With B3LYP-D4/C-PCM with 12 explicit outer waters, we obtain for aqueous [IrCl5(H2O)]²⁻ (octahedral, singlet) a mean length of the Ir–Cl bonds of 2.400 Å, a mean Ir–O(H2O) bond length of 2.104 Å, a number of hydrogen bonds donated to outer-sphere water molecules of 2 and a hydrogen-bond number N$_{HB}$ (donor: outer waters, acceptor: solute) of 9.

With B3LYP-D4/C-PCM with 12 explicit outer waters, we obtain for aqueous [IrCl3(H2O)3] (octahedral, singlet) a mean length of the Ir–Cl bonds of 2.388 Å, a mean Ir–O(H2O) bond length of 2.090 Å, a number of hydrogen bonds donated to outer-sphere water molecules of 6 and a hydrogen-bond number N$_{HB}$ (donor: outer waters, acceptor: solute) of 7.